Calculated properties

Q: What does r²SCAN+rVV10 give for the etch step Cl2(g) → Cl (on a further Ge) + Cl (on a further Si), with the surface's Si-Ge parted (the first reaction of Cl2 near the Si-Ge dimer bond of (*Ge)2(*GeH)SiH) on Si0.5Ge0.5(100)(2×1) with one H per dimer atom (initial Ge site coordination: 1 H at 1.54 Å + 3 Si at 2.40/2.41/2.44 Å, A_cell = 1.22 nm²) (remark: not checked against measurements; one random arrangement of the alloy)?
A: The E_ads before reaction (negative = bound) is -0.25 eV and the reaction energy from the separated reactants to the product is -3.28 eV.

Task: estimate the HSE06-D3(BJ)//r²SCAN+rVV10 with a ωB97M-V cluster correction result for the reaction Ge2H6(g) → Ge2H5* + H* (dissociative adsorption) at the two atoms of one dimer (bare Si and bare Si) on otherwise Cl-covered Si(001)-2×1 (2.36 nm² cell) (remark: not checked against measurements).
Answer: adsorption energy E_ads of the reactant (negative = exothermic) -0.86 eV and reaction energy relative to the separated reactants -2.84 eV

Q: What does r²SCAN+rVV10 give for the reaction O-H* + Hf(NMe2)4 → O-Hf(NMe2)3* + HNMe2 (first ligand exchange) on hydroxylated monoclinic HfO2(-111) surface with terminal and bridging OH densities of 2.3 and 2.3 nm⁻², respectively (1.31 nm² surface cell) (remark: not checked against measurements)?
A: The E_ads before reaction (negative = bound) is -3.12 eV, the net reaction energy including product desorption, from separated reactants to separated products is -3.52 eV and the energy of reaction from isolated reactants to adsorbed products, before any product desorbs is -3.41 eV.

Task: estimate the rev-vdW-DF2//r²SCAN+rVV10 result for the ligand transfer F* + BCl3 → Cl* + BFCl2, which hands Cl to a top Al atom (originally bonded to 6 F; already with 1 Cl in place of as many F) on α-AlF3(01-12) at its sixfold site (1.92 nm² cell) (remark: not checked against measurements).
Answer: E_ads before reaction (negative = bound) -0.78 eV

Task: estimate the RPBE//r²SCAN+rVV10 result for the reaction O-Hf(NEtMe)3* + H2 → O-HfH(NEtMe)2* + HNEtMe (co-reactant's ligand exchange; following O-H* + Hf(NEtMe)4 → O-Hf(NEtMe)3* + HNEtMe; the grafted Hf is bonded to one O and one OH of the surface) on low-cristobalite SiO2(101) with 4.9 single silanol groups per square nanometre (1.63 nm² surface cell) (remark: not checked against measurements).
Answer: E_ads before reaction (negative = bound) 0.03 eV, net reaction energy including product desorption, from separated reactants to separated products 0.06 eV, best-site reaction energy including product desorption, from separated reactants to separated products (best of the sites found) 0.06 eV, energy of reaction from isolated reactants to adsorbed products, before any product desorbs 0.09 eV and desorption energy of the gaseous product -0.03 eV

Task: estimate the r²SCAN+rVV10 result for the reaction BH3(g) → BH2* + H* (dissociative adsorption) at the two atoms of one dimer (bare Si and bare Si) on Si0.75Ge0.25 (001) 2x1, clean, fully strained to Si, in-plane strain −1.0% (2.36 nm² surface cell) (remark: not checked against measurements; one random arrangement of the alloy).
Answer: E_ads before reaction (negative = bound) -2.16 eV and reaction energy relative to the separated reactants -2.09 eV

Q: What does HSE06-D3(BJ)//r²SCAN+rVV10 give for the etch step (*N)2(*NH)Si(NH2) + H2O(g) → (*N)2(*NH)Si(OH) + NH3(g) (H2O replacing NH2) on β-Si3N4(0001) with 6.0 NH2 and 6.0 NH per nm² (1.50 nm² cell) (remark: not checked against measurements)?
A: The E_ads before reaction (negative = bound) is -0.41 eV, the reaction energy ΔE = E(separated products) − E(separated reactants) is -0.67 eV, the energy of reaction from the isolated reactants to the adsorbed products, without desorption is -0.92 eV and the product desorption energy is 0.25 eV.

Q: What does HSE06-D3(BJ)//r²SCAN+rVV10 give for the reaction SiH2Cl2(g) → SiHCl2* + H* (dissociative adsorption) at neighbouring atoms of two dimers in one row (bare Ge and bare Ge) on unpassivated, adsorbate-free Ge(001) surface, 2×1 (2.56 nm² surface cell) (remark: not checked against measurements)?
A: The E_ads before reaction (negative = bound) is -0.71 eV and the reaction energy relative to the separated reactants is -1.57 eV.